The neutral point defect V_Sn (site 4 of 8) in Au₃Cu₄InSn₈ (P3m1, #156) (48-atom cell, from the pure elements) was studied in PET-OMAD-S (machine-learned potential), where its defect formation energy equals 1.60 eV.

Within OFR2, HfZrMoSi2 (Cmmm) is found to have a formation energy from the elements of -0.79 eV/atom.

Within vdW-DF-cx, the point defect Y_La in LaCoIn₅ (P4/mmm, #123) (1 in 4) (remark: doubtful: it includes the strain energy of another functional's geometry) is found to have a substitution energy E_sub of 0.11 eV.

The neutral point defect V_Ta in TaPt₂ (Immm, #71) (27-atom cell) was studied in DFT (r2SCAN), where its average outward relaxation of the first-neighbor shell around the defect equals -0.039 Å and its maximum host-atom displacement equals 0.212 Å.

Within DFT (PBEsol), Na₂TlPO₄ (I4̄2m, #121) (remark: doubtful) is found to have a directional harmonic mean hole mass ⟨1/m_h*⟩⁻¹ of 0.861 m_0.

a (112̄0)-oriented LaZnSi surface (P6̄m2, #187) (23.0 Å film) was studied in GAM, where its E_vac − E_F equals 3.24 eV.

Within r²SCAN+SOC, I substituting for Te in In2Te (P-3m1) (1 in 9) (remark: doubtful) is found to have an electronic density of states near the Fermi level (within about 0.4 eV) of 0.274 states/eV per atom.

Within PET-OMat-S (machine-learned potential), Na3Ag3Mn3Te5S (Cm) (close pair) (remark: not the ground state) is found to have a pair interaction energy E_int (negative values indicate attraction) of -0.217 eV.

Within hybrid DFT (HSE06), a neutral Ba interstitial in BaSrTe2 (R-3m) (28-atom cell) is found to have a calculated largest gap near E_F of 2.303 eV and a calculated HOMO-LUMO energy gap ΔE_HL of 0.000 eV.

The neutral point defect Cd_As (8-fold site) in CsMg₂Cd₂As₃ (Pmmm, #47) (32-atom cell, from the pure elements) was studied in r²SCAN+rVV10 (remark: doubtful: it includes the strain energy of another functional's geometry), where its defect formation energy equals 2.66 eV.

Within PET-MAD-S 1.6 (machine-learned potential), BeAg₂SnS₄ (I4̄, #82) is found to have an elastic constant C44 of 23.86 GPa, a ν_H of 0.353, a polycrystalline longitudinal sound velocity of 4.343 km s⁻¹, a speed of sound (shear waves, polycrystal) of 2.067 km s⁻¹ and a Debye temperature Θ_D from the average sound velocity of 249.9 K.

The point defect Cd_In in Tl₃In₂I₅ (C2/m, #12) (1 in 6) was studied in r²SCAN+rVV10, where its total spin magnetic moment of the cell equals 1 μB and its maximum spin magnetic moment on a single atom equals 0.452 μB.

a (101̄0)-oriented ZnRhF₆ surface (R3̄, #148) (5.8 Å film) was studied in DFT (r2SCAN), where its ionization potential (IP) equals 8.44 eV.

AuInSn2 (R3m) was studied in DFT (r2SCAN), where its length of lattice vector a equals 4.372 Å, its cell parameter along the c axis equals 19.30 Å, its mass density equals 8.563 g/cc, its average nearest-neighbor distance ⟨d_NN⟩ equals 2.893 Å and its minimum interatomic distance equals 2.793 Å.

MgZnSiO₄ (P2/m, #10) was studied in SevenNet-0+D3(BJ) (machine-learned potential), where its formation energy from the elements equals -2.38 eV/atom.

Within PBEsol0, the neutral point defect Oᵢ in Rb₂Mn₃S₄ (Ibam, #72) (36-atom cell) (remark: not the ground state) is found to have a calculated HOMO-LUMO energy gap ΔE_HL of 2.243 eV, a total spin magnetic moment of the cell of 60 μB and a maximum spin magnetic moment on a single atom of 4.480 μB.